Relaxed structures from a DFT study of the aqueous oxidation of the Si-H bond of Si(OH)3-H by ClO⁻; 3 further explicit waters, multistep oxidation

They can include metastable forms and fragments. Learned potentials proposed many of the starting structures.

The reactants' complex (1 Cl, 10 H, 7 O and 1 Si atoms, charge -1, singlet), relaxed in B3LYP-D4 in a continuum of water:
19
pbc="F F F"
O 0.951 1.432 -1.69
Si 0.07 0.169 -2.257
O -1.508 0.291 -1.825
O 0.716 -1.27 -1.807
H 0.127 0.227 -3.728
O -0.113 0.015 1.859
Cl -0.18 -0.029 3.555
O -2.297 -0.614 0.57
O 1.621 -1.564 0.703
O 0.461 2.332 0.789
H 0.78 1.782 -0.77
H -1.81 -0.067 -0.943
H 1.06 -1.393 -0.877
H -2.367 -1.581 0.567
H -1.49 -0.409 1.138
H 0.974 -0.997 1.228
H 1.479 -2.47 1.014
H 1.273 2.67 1.196
H 0.255 1.476 1.279

The products' complex (1 Cl, 10 H, 7 O and 1 Si atoms, charge -1, singlet), relaxed in B3LYP-D4 in a continuum of water:
19
pbc="F F F"
O 3.087 1.341 1.375
Si 1.669 0.644 0.944
O 1.997 -0.801 0.255
O 1.006 1.709 -0.103
H -2.279 1.911 -0.633
O -1.627 1.194 -0.605
Cl -2.026 -0.835 1.728
O -0.171 -2.207 -0.463
O 0.743 0.466 2.287
O -0.985 -0.62 -2.588
H 3.717 0.816 1.889
H 1.223 -1.368 -0.021
H 0.044 1.606 -0.308
H -0.47 -1.732 -1.276
H -0.806 -1.913 0.228
H -0.14 0.033 2.183
H -1.896 0.611 0.149
H -1.313 0.088 -1.986
H -1.772 -0.941 -3.054

An intermediate (1 Cl, 10 H, 7 O and 1 Si atoms, charge -1, singlet), relaxed in B3LYP-D4 in a continuum of water:
19
pbc="F F F"
O 0.449 -0.945 0.999
Si 0.922 -0.55 -0.578
O 1.886 0.794 -0.057
O 2.214 -1.448 -1.154
H 0.14 0.362 -1.458
O -0.372 -1.703 -1.328
Cl -0.421 -3.371 -0.885
O 0.314 2.921 0.625
O -2.805 -0.473 -0.442
O -1.496 1.019 1.637
H -0.078 -1.754 1.09
H 2.543 0.603 0.629
H 1.991 -2.29 -1.577
H 0.067 3.358 -0.204
H 0.93 2.191 0.354
H -2.445 0.111 0.259
H -2.012 -0.928 -0.797
H -1.004 1.797 1.291
H -0.821 0.307 1.596
